amorphous Ru37Ta37N26 with one added Cu atom, initial guess: largest voids, structure relaxed, mean across sites by PBEsol on r2SCAN geometries (remark: the same calculation in r2SCAN missed its lab check; a learned potential made the glass; single hops understate the barrier to diffusion) => energy barrier of the most facile single hop 1.10 eV, solution energy at the saddle point of the lowest-barrier hop, relative to bulk Cu 2.12 eV
amorphous Ti42C17N41 with one added Ru atom, initial guess: largest voids, structure relaxed, mean across sites by PBEsol on r2SCAN geometries (remark: the same calculation in r2SCAN missed its lab check; a learned potential made the glass; single hops understate the barrier to diffusion) => energy barrier of the most facile single hop 1.37 eV, solution energy at the saddle point of the lowest-barrier hop, relative to bulk Ru 1.85 eV
amorphous Ta40W35Si25 with one added Ag atom, initial guess: largest voids, structure relaxed, mean across sites by RPBE on r2SCAN geometries (remark: the same calculation in r2SCAN missed its lab check; a learned potential made the glass; other atoms move most in some hops; the glass settled further at some sites; single hops understate the barrier to diffusion) => energy barrier of the most facile single hop 1.28 eV, solution energy at the saddle point of the lowest-barrier hop, relative to bulk Ag 3.20 eV
amorphous Cu50Zr50 with one added Ag atom, initial guess: largest voids, structure relaxed, mean across sites by RPBE on r2SCAN geometries (remark: the same calculation in r2SCAN missed its lab check; a learned potential made the glass; other atoms move most in some hops; single hops understate the barrier to diffusion) => energy barrier of the most facile single hop 0.89 eV
amorphous TaN with one added Mo atom, initial guess: largest voids, structure relaxed, mean across sites by PBEsol on r2SCAN geometries (remark: the same calculation in r2SCAN missed its lab check; a learned potential made the glass; the glass settled further at some sites; single hops understate the barrier to diffusion) => energy barrier of the most facile single hop 1.92 eV, solution energy at the saddle point of the lowest-barrier hop, relative to bulk Mo 2.43 eV
amorphous W2N with one added Rh atom, initial guess: largest voids, structure relaxed, mean across sites by r²SCAN (remark: this method missed its lab check; a learned potential made the glass; the glass settled further at some sites; single hops understate the barrier to diffusion) => energy barrier of the most facile single hop 1.77 eV, solution energy at the saddle point of the lowest-barrier hop, relative to bulk Rh 1.56 eV
amorphous Ta50C25N25 with one added Ta atom, initial guess: largest voids, structure relaxed, mean across sites by PBEsol on r2SCAN geometries (remark: the same calculation in r2SCAN missed its lab check; a learned potential made the glass; a lower path may be missing; the glass settled further at some sites; other atoms move most in some hops; single hops understate the barrier to diffusion) => energy barrier of the most facile single hop 2.55 eV, solution energy at the saddle point of the lowest-barrier hop, relative to bulk Ta 1.90 eV
amorphous Ru50Ta50 with one added K atom, initial guess: largest voids, structure relaxed, mean across sites by r²SCAN (remark: this method missed its lab check; a learned potential made the glass; single hops understate the barrier to diffusion) => energy barrier of the most facile single hop 1.28 eV
amorphous Ru50Ta50 with one added Pd atom, initial guess: largest voids, structure relaxed, mean across sites by r²SCAN (remark: this method missed its lab check; a learned potential made the glass; other atoms move most in some hops; single hops understate the barrier to diffusion) => energy barrier of the most facile single hop 0.99 eV
an extra Sn atom in amorphous TiSi, relaxed from the largest voids, mean over sites by r²SCAN (remark: this method missed its lab check; a learned potential made the glass; other atoms move most in some hops; single hops understate the barrier to diffusion) => energy barrier of the most facile single hop 1.71 eV, solution energy at the saddle point of the lowest-barrier hop, relative to bulk Sn 2.99 eV
amorphous Ta4N5 with one added Mo atom, initial guess: largest voids, structure relaxed, mean across sites by PBEsol on r2SCAN geometries (remark: the same calculation in r2SCAN missed its lab check; a learned potential made the glass; the glass settled further at some sites; single hops understate the barrier to diffusion) => energy barrier of the most facile single hop 1.55 eV, solution energy at the saddle point of the lowest-barrier hop, relative to bulk Mo 2.19 eV
amorphous Ru50Ta50 with one added Ru atom, initial guess: largest voids, structure relaxed, mean across sites by PBEsol on r2SCAN geometries (remark: the same calculation in r2SCAN missed its lab check; a learned potential made the glass; single hops understate the barrier to diffusion) => energy barrier of the most facile single hop 1.12 eV
amorphous Ta50Si20N30 with one added Mo atom, initial guess: largest voids, structure relaxed, mean across sites by r²SCAN (remark: this method missed its lab check; a learned potential made the glass; the glass settled further at some sites; a lower path may be missing; single hops understate the barrier to diffusion) => energy barrier of the most facile single hop 1.96 eV, solution energy at the saddle point of the lowest-barrier hop, relative to bulk Mo 2.13 eV
amorphous Ti37Al27C36 with one added Nb atom, initial guess: largest voids, structure relaxed, mean across sites by r²SCAN (remark: this method missed its lab check; a learned potential made the glass; other atoms move most in some hops; single hops understate the barrier to diffusion) => energy barrier of the most facile single hop 1.25 eV, solution energy at the saddle point of the lowest-barrier hop, relative to bulk Nb 1.27 eV
amorphous W2C with one added Si atom, initial guess: largest voids, structure relaxed, mean across sites by PBEsol on r2SCAN geometries (remark: the same calculation in r2SCAN missed its lab check; a learned potential made the glass; the glass settled further at some sites; other atoms move most in some hops; single hops understate the barrier to diffusion) => energy barrier of the most facile single hop 1.99 eV, solution energy at the saddle point of the lowest-barrier hop, relative to bulk Si 1.96 eV
amorphous Ti37Al27C36 with one added Pt atom, initial guess: largest voids, structure relaxed, mean across sites by RPBE on r2SCAN geometries (remark: the same calculation in r2SCAN missed its lab check; a learned potential made the glass; single hops understate the barrier to diffusion) => energy barrier of the most facile single hop 0.66 eV, solution energy at the saddle point of the lowest-barrier hop, relative to bulk Pt -0.73 eV
amorphous Ta50N32O18 with one added Sn atom, initial guess: largest voids, structure relaxed, mean across sites by RPBE on r2SCAN geometries (remark: the same calculation in r2SCAN missed its lab check; a learned potential made the glass; some hops end in hardly any well; single hops understate the barrier to diffusion) => energy barrier of the most facile single hop 1.71 eV, solution energy at the saddle point of the lowest-barrier hop, relative to bulk Sn 3.54 eV
an extra Pt atom in amorphous Pd78Cu6Si16, relaxed from the largest voids, mean over sites by PBEsol on r2SCAN geometries (remark: the same calculation in r2SCAN missed its lab check; a learned potential made the glass; other atoms move most in some hops; single hops understate the barrier to diffusion) => energy barrier of the most facile single hop 0.78 eV
amorphous Ti42C17N41 with one added Ti atom, initial guess: largest voids, structure relaxed, mean across sites by r²SCAN (remark: this method missed its lab check; a learned potential made the glass; single hops understate the barrier to diffusion) => energy barrier of the most facile single hop 1.40 eV, solution energy at the saddle point of the lowest-barrier hop, relative to bulk Ti -0.63 eV
an extra Pt atom in amorphous Ta50Si20N30, relaxed from the largest voids, mean over sites by r²SCAN (remark: this method missed its lab check; a learned potential made the glass; the glass settled further at some sites; single hops understate the barrier to diffusion) => energy barrier of the most facile single hop 1.43 eV, solution energy at the saddle point of the lowest-barrier hop, relative to bulk Pt 0.89 eV
an extra Ag atom in amorphous Ta75Si25, relaxed from the largest voids, mean over sites by r²SCAN (remark: this method missed its lab check; a learned potential made the glass; some hops end in hardly any well; some hops don't start from their lowest state; single hops understate the barrier to diffusion) => energy barrier of the most facile single hop 1.10 eV, solution energy at the saddle point of the lowest-barrier hop, relative to bulk Ag 3.50 eV
amorphous Ta75Si25 with one added Ru atom, initial guess: largest voids, structure relaxed, mean across sites by PBEsol on r2SCAN geometries (remark: the same calculation in r2SCAN missed its lab check; a learned potential made the glass; some hops don't start from their lowest state; single hops understate the barrier to diffusion) => energy barrier of the most facile single hop 0.99 eV, solution energy at the saddle point of the lowest-barrier hop, relative to bulk Ru 1.33 eV
an extra La atom in amorphous TaN, relaxed from the largest voids, mean over sites by RPBE on r2SCAN geometries (remark: the same calculation in r2SCAN missed its lab check; a learned potential made the glass; other atoms move most in some hops; some hops end in hardly any well; single hops understate the barrier to diffusion) => energy barrier of the most facile single hop 2.21 eV, solution energy at the saddle point of the lowest-barrier hop, relative to bulk La 2.13 eV
an extra Ti atom in amorphous Ta4N, relaxed from the largest voids, mean over sites by r²SCAN (remark: this method missed its lab check; a learned potential made the glass; single hops understate the barrier to diffusion) => energy barrier of the most facile single hop 2.24 eV, solution energy at the saddle point of the lowest-barrier hop, relative to bulk Ti 1.97 eV
amorphous Ru50Zr50 with one added Rh atom, initial guess: largest voids, structure relaxed, mean across sites by PBEsol on r2SCAN geometries (remark: the same calculation in r2SCAN missed its lab check; a learned potential made the glass; single hops understate the barrier to diffusion) => energy barrier of the most facile single hop 1.07 eV
amorphous TiSi with one added Rh atom, initial guess: largest voids, structure relaxed, mean across sites by RPBE on r2SCAN geometries (remark: the same calculation in r2SCAN missed its lab check; a learned potential made the glass; other atoms move most in some hops; single hops understate the barrier to diffusion) => energy barrier of the most facile single hop 1.52 eV, solution energy at the saddle point of the lowest-barrier hop, relative to bulk Rh 0.18 eV
amorphous TaB2 with one added Ta atom, initial guess: largest voids, structure relaxed, mean across sites by r²SCAN (remark: this method missed its lab check; a learned potential made the glass; single hops understate the barrier to diffusion) => energy barrier of the most facile single hop 3.19 eV, solution energy at the saddle point of the lowest-barrier hop, relative to bulk Ta 3.14 eV
an extra V atom in amorphous Ti42C17N41, relaxed from the largest voids, mean over sites by r²SCAN (remark: this method missed its lab check; a learned potential made the glass; single hops understate the barrier to diffusion) => energy barrier of the most facile single hop 1.05 eV, solution energy at the saddle point of the lowest-barrier hop, relative to bulk V 0.25 eV
amorphous TiN with one added La atom, initial guess: largest voids, structure relaxed, mean across sites by RPBE on r2SCAN geometries (remark: the same calculation in r2SCAN missed its lab check; a learned potential made the glass; single hops understate the barrier to diffusion) => energy barrier of the most facile single hop 1.97 eV, solution energy at the saddle point of the lowest-barrier hop, relative to bulk La 2.65 eV
an extra Sn atom in amorphous Ta50C25N25, relaxed from the largest voids, mean over sites by PBEsol on r2SCAN geometries (remark: the same calculation in r2SCAN missed its lab check; a learned potential made the glass; other atoms move most in some hops; a lower path may be missing; the glass settled further at some sites; single hops understate the barrier to diffusion) => energy barrier of the most facile single hop 2.00 eV, solution energy at the saddle point of the lowest-barrier hop, relative to bulk Sn 3.72 eV
amorphous Mo2C with one added Ru atom, initial guess: largest voids, structure relaxed, mean across sites by RPBE on r2SCAN geometries (remark: the same calculation in r2SCAN missed its lab check; a learned potential made the glass; single hops understate the barrier to diffusion) => energy barrier of the most facile single hop 2.06 eV, solution energy at the saddle point of the lowest-barrier hop, relative to bulk Ru 2.94 eV
amorphous Ta40W35Si25 with one added Ru atom, initial guess: largest voids, structure relaxed, mean across sites by RPBE on r2SCAN geometries (remark: the same calculation in r2SCAN missed its lab check; a learned potential made the glass; other atoms move most in some hops; the glass settled further at some sites; single hops understate the barrier to diffusion) => energy barrier of the most facile single hop 1.30 eV, solution energy at the saddle point of the lowest-barrier hop, relative to bulk Ru 1.28 eV